When Sc<sub>2</sub>BaF<sub>8</sub> (C2) is calculated with DFT (r2SCAN), the static dielectric constant is 10.0.

When Ca3UO6 (P21/c) is calculated with DFT (r2SCAN), the static dielectric constant is 20.5.

We ran r2SCAN and r2SCAN+rVV10 on AlGaCaSe<sub>4</sub> (P4/nbm) and found that its static dielectric constant is 11.0.

When K2PdO2 (Immm) is calculated with DFT (r2SCAN), the static dielectric constant is 8.7.